Calculated properties

With binary-encounter-Bethe (BEB) theory on G0W0 levels//ωB97X-D3(BJ), we obtain for gaseous MoCl4(OMe) (name: tetrachloro(methoxo)molybdenum) (remark: not checked against measurements) a peak total electron-impact ionization cross section of 23.5 Å² and an electron energy at the peak of the ionization cross section of 71 eV.
With harmonic transition-state theory on RPBE//rev-vdW-DF2, we obtain for the reaction Al(acac)(CH3)2* → Al(acac)(CH3)* + CH3* on Al-terminated Ni2Al3(10-11) (acac: acetylacetonate) a log10 of the forward rate constant in s⁻¹ (200 °C) of 7.8, a log10 of the forward rate constant in s⁻¹ (300 °C) of 8.5, a log10 of the forward rate constant in s⁻¹ (400 °C) of 9.0, a log10 of the backward rate constant in s⁻¹ (300 °C, per site at unit coverages) of 3.2 and a log10 of the reaction probability per collision from the gas (300 °C) of -4.6.
With hybrid DFT (HSE06), we obtain for the (Si_Hf–Nᵢ) defect complex in m-HfO₂ (charge +2, spin 1/2, about C1 symmetry, nucleus: O with 1 Si at 1.64 Å and 2 Hf at 2.08 to 2.15 Å, 2.68 Å from the atom with the most spin) an isotropic ¹⁷O hyperfine coupling a of -3.79 MHz, an axial ¹⁷O hyperfine coupling b (A∥ = a + 2b) of -2.44 MHz, a quadrupole coupling eQVzz/h of ¹⁷O of -3.31 MHz, a field-gradient asymmetry η of 0.16, a net spin on the atom (in its Voronoi cell) of 0.012 electrons and a net s spin on the atom (in its PAW sphere) of 0.001 electrons.
Calculations on SiH3N(CH3)2 adsorbed on Ni/Si-terminated NiSi(111) precovered with 1.9 acac per nm² (1.54 nm² cell, acac: acetylacetonate) with RPBE//rev-vdW-DF2 (remark: the same calculation in rev-vdW-DF2 missed its lab check on clean surfaces; an adsorbed state may be short-lived) yield an adsorption energy (negative if bound) of 0.45 eV.
With DFT (r2SCAN), we obtain for ZnO (space group P63mc) doped with 1.2×10²¹ cm⁻³ Pb (2.78% of the Zn sublattice) (periodic array of neutral dopants, at the undoped r2SCAN lattice, site symmetry 3m) (remark: not checked against measurements) a mean nearest-neighbor distance of Pb of 2.308 Å, a shortest nearest-neighbor distance of Pb of 2.274 Å, a longest nearest-neighbor distance of Pb of 2.411 Å, a displacement of Pb from the lattice site of 0.13 Å and a mean nearest-neighbor distance of the replaced atom in the undoped host of 1.973 Å.
With RPBE//r²SCAN+rVV10, we obtain for the ligand transfer F* + AlCl(CH3)2 → CH3* + AlFCl(CH3), which hands CH3 to a top Ga atom (originally bonded to 3 N and 3 F) on 3/4-ML F-covered GaN(0001) (ML = one F per top Ga) (1.40 nm² cell) (remark: not checked against measurements; the polar slab has an unscreened field) a reaction energy (from the separated reactants to the adsorbed products, before desorption) of -2.71 eV and a reaction energy (from the separated reactants to the separated products, in the surface's lowest form found) of -1.03 eV.
With RPBE on rescaled rev-vdW-DF2 geometries, we obtain for Mo/Si-terminated tetragonal MoSi₂(110) with one Si atom 2.3 Å below the surface replaced by In (remark: the same calculation in rev-vdW-DF2 missed its lab check on pure metals) a substitution energy (In taken from gaseous InH3 minus 3/2 H2, Si returned to solid Si) of 0.89 eV and a segregation energy (from the like site 4.5 Å deep, negative if this site is favored) of 0.12 eV.
With DFT (r2SCAN), we obtain for Zr at the Σ3 (112)[11̄0] symmetric tilt grain boundary of bcc W (one solute atom per 0.74 nm²) (remark: not checked against measurements) a free-surface segregation energy from a substitutional site in bulk W (negative if bound) (solute at its most stable site on either fracture surface) of -1.55 eV.
Calculations on a Bi_P center in In₄AsP₃ (P4̄3m) (an ordered alloy, in the growth that favours it most, with chemical potentials relative to the elements of 0 eV for Bi and -0.62 eV for P) with r²SCAN+rVV10 with HSE06 band edges (remark: the defect may not keep this charge in a larger cell; not checked against measurements) yield a formation energy with Fermi level at valence band top (charge +2) of 1.22 eV.
Calculations on COH adspecies on the Al termination of NiAl(100) with rev-vdW-DF2 (remark: this method missed its lab check; some starts fell apart, so it may be short-lived) yield a formation energy (against CH4(g), H2O(g) and H2(g)) of 1.72 eV.
With HISS, we obtain for near-interface Zn_Hf in an a-HfO₂/a-In₃GaZn₂O₈ stack (0.9 Å into the amorphous HfO2 from interface 2, at a site bonded to 8 O, Fermi level at the VBM of amorphous In3GaZn2O8, against hcp Zn and hcp Hf) (remark: one site in one model; includes a wider rearrangement of the stack; a hybrid's energy for a metal is a doubtful reference; not checked against measurements) a formation energy (charge +1) of 8.34 eV and a formation energy (charge 0) of 9.53 eV.
With DD-PBE0 on HSE06 geometries, we obtain for W on Zr's site in monoclinic ZrO2 (P21/c) (charge +1, spin 1/2, about C1 symmetry, nucleus: O with 1 W at 2.04 Å and 3 Zr at 2.19 to 2.33 Å, 2.04 Å from the atom with the most spin) an isotropic ¹⁷O hyperfine coupling a of 1.01 MHz, an axial ¹⁷O hyperfine coupling b (A∥ = a + 2b) of -3.46 MHz, a quadrupole coupling eQVzz/h of ¹⁷O of -2.29 MHz and a net spin on the atom (in its Voronoi cell) of 0.024 electrons.
Calculations on an ordered monolayer of the phosphonic acid C2H7O3P (R-PO(OH)2 → RPO3H* + ½ H2, R = ethyl) on adsorbate-free Ag(111) surface (3.47 molecules per nm², 1 per cell) with rev-vdW-DF2 (remark: this kind of calculation missed its lab check; such changes were mostly too negative) yield a change in work function on coating of -0.53 eV.
Calculations on Hf on Al's site next to Si on Al's site in theta-Al2O3 (C2/m) (charge +1, spin 1/2, on the Al site with 4 O at a mean 1.77 Å and the Al site with 6 O at a mean 1.93 Å, about Cs symmetry) with DD-PBE0 on HSE06 geometries (remark: this charge is never the stable one) yield a net spin on all the Al atoms of 0.20 electrons, a net spin on all the Hf atoms of 0.44 electrons, a net spin on all the O atoms of 0.35 electrons and a net spin on all the Si atoms of 0.00 electrons.
Calculations on the reaction Ru(PhEt)(chd)* → Ru(cyclo[CH2CHCHCHCHCH])(PhEt)* + H* on Ru(10-15) precovered with 5.9 NH per nm² (1.69 nm² cell, PhEt: ethylbenzene, chd: 1,3-cyclohexadiene) with harmonic transition-state theory on r²SCAN+rVV10//rev-vdW-DF2 (remark: the same calculation in rev-vdW-DF2 missed its lab check on clean surfaces' barriers; the barrier may be far too high, as the path may not begin at the reactant's lowest pose; the layer rearranges into a higher form than its reference, and a lower one may exist; the search may have missed a lower arrangement of the layer; the barrier may be too low, as DFT didn't follow the whole path; may be too fast, as any rise to the separated fragments isn't counted) yield a log10 of the reaction probability per collision from the gas (300 °C, if the layer doesn't block it) of 0.0.
With PBEsol on r²SCAN geometries, we obtain for the recoil ejection of AlF from the surface of initially clean Al(100) surface with F at a coverage of 3.1 × 10¹⁴ cm⁻² (kick along the outward normal to the group AlF as a whole, which has 3 Al-F bonds to the surface and whose Al lies 1.62 Å below the highest atom, 1.27 nm² cell at 0 K) (remark: the same calculation in r2SCAN missed its lab check on differences between elements' cohesive energies) a frozen-atom removal energy (to take neutral AlF far away with every atom frozen) of 5.52 eV.
With DFT (PBEsol), we obtain for a step kink (step edge ∥ [001]) on the (110) surface of Ta (Im3̄m) (unreconstructed, from the vicinal (14 7 -1) surface with kinks 11.5 Å apart and terraces 7.0 Å wide, mean over the Ta atoms with 11 neighbours within 3.41 Å) an outward displacement from the bulk site (normal to the vicinal surface) of 0.01 Å, a mean change in its bond lengths from the bulk of -0.3 % and a centre of its occupied d states (relative to the Fermi level) of -1.59 eV.
With DFT (r2SCAN), we obtain for an O atom (bonded to 3 In; 3.66 Å from the defect) at an O vacancy (charge 0; the missing O was bonded to 3 In; nearest metals In at 1.9 Å, In at 2.0 Å, In at 2.3 Å, In at 2.5 Å and In at 3.4 Å) in a-In₂O₃ (remark: such values missed their lab check; a learned potential made the glass; it may ionize in a larger cell; includes a lasting rearrangement of the glass) a quadrupole coupling C_Q of ¹⁷O of 2.63 MHz and a field-gradient asymmetry η of 0.49.
With hybrid DFT (HSE06), we obtain for Si-site vanadium in sinoite (Si₂N₂O) (net spin 1 μB at charge 0 and 2 μB at charge -1) a mass-weighted displacement ΔQ between the charge states (0/-1) of 1.47 amu^½ Å and a largest displacement of an atom between the charge states (0/-1) of 0.18 Å.
Calculations on CH₂NCH₂ adsorbed on Al/Cu-terminated η2-CuAl(001) (axes b < c < a) with RPBE//rev-vdW-DF2 (remark: the same calculation in rev-vdW-DF2 missed its lab check) yield a formation energy (against CH4(g), NH3(g) and H2(g)) of 2.49 eV.
With DFT (r2SCAN), we obtain for an O atom (bonded to 3 Ga; 2.55 Å from the defect) at interstitial H (charge -1; as H on metal; nearest metals Zn at 1.6 Å, Ga at 1.8 Å, Ga at 2.4 Å, Ga at 2.8 Å and Ga at 2.9 Å) in non-crystalline In–Ga–Zn oxide with [In]:[Ga]:[Zn] = 1:4:1 (remark: not checked against measurements; a learned potential made the glass; usually not the lowest form at this charge; includes a lasting rearrangement of the glass; without the cell's charged background, about 0.2 eV higher per unit of positive charge; with the core hole its sign may differ) an initial-state O 1s binding-energy shift (relative to its element's mean in the defect-free film) of 0.40 eV and an initial-state O 1s binding-energy shift (relative to the same atom without the defect) of 0.10 eV.
Calculations on the gas-phase dissociative electron attachment e⁻ + Ge(vinyl)3 → Ge(vinyl)2 + C2H3⁻ with CCSD(T)//ωB97X-D3(BJ) (remark: not checked against measurements) yield a thermochemical threshold energy at 0 K of 1.67 eV.
Calculations on the reaction O-Si(NCO)3* + H2O → O-Si(NCO)2(OH)* + HNCO (co-reactant's ligand exchange; following O-H* + Si(NCO)4 → O-Si(NCO)3* + HNCO; the grafted Si is bonded to one O of the surface) on OH-terminated α-cristobalite SiO₂(101) with 4.9 OH nm⁻² as single silanols (1.63 nm² cell) with r²SCAN+rVV10 (remark: not checked against measurements) yield an adsorption energy before reaction (negative if bound) of -0.76 eV, a reaction energy (from the separated reactants to the separated products) of -0.29 eV, a reaction energy (from the separated reactants to the separated products, at the best site found) of -0.42 eV, a reaction energy (from the separated reactants to the adsorbed products, before desorption) of -0.80 eV and a desorption energy of the gaseous product of 0.51 eV.
With LAK on r²SCAN geometries, we obtain for an O atom (bonded to 1 In and 2 Ga; 2.76 Å from the defect) at an O vacancy (charge +2; the missing O was bonded to 2 In and 1 Ga; nearest metals Ga at 2.0 Å, In at 2.3 Å, In at 2.5 Å, Ga at 2.7 Å and In at 3.0 Å) in amorphous In-Ga-O with In:Ga = 2:1 (remark: such values missed their lab check; a learned potential made the glass) a quadrupole coupling C_Q of ¹⁷O of -3.81 MHz.